{"compound": "GaN/In₀.₃₁₂₅Al₀.₆₂₅Ga₀.₀₆₂₅N heterostructure on a (101̄0) GaN substrate", "method": "HSE06+SOC", "electron barrier from the first layer into the second [eV]": -0.240, "theoretical first layer's gap [eV]": 3.22}
{"compound": "Mg(0001) [P6₃/mmc]/Mg₂PN₃(100) [Cmc2₁] interface", "method": "r²SCAN+rVV10", "shortest distance across [Å]": 2.11, "interface dipole [eV]": 1.60}
{"compound": "Te(101̄0) [P3₁21] covered by Mg(101̄1) [P6₃/mmc]", "method": "r²SCAN+rVV10 with HSE06 band edges", "remark": "this method failed a lab check: a barrier's change between two metals on one substrate", "electron barrier [eV]": 0.161, "hole barrier [eV]": 0.251}
{"compound": "P21/m TiS3(001) on C2/c BiVO4(010)", "method": "r²SCAN+rVV10 with HSE06 band edges", "valence offset (film less substrate) [eV]": 1.82, "conduction offset (film less substrate) [eV]": -0.236}